compound & system & theory & maximum Cl-Si-N angle [deg] \\
\hline
gaseous SiCl3(NMe2)⁻ & doublet, anion of: trichloro(dimethylamino)silane & ωB97X-D3(BJ) & 104 \\